Simulation summary

Q: What does AM05 give for YRu2GeSi in I4mm?
A: The volume is 16.7 Å³/atom.

Q: What does GFN1-xTB (tight binding) give for zinc-blende aluminum monophosphide in F-43m, #216?
A: The volume is 21.5 Å³/atom.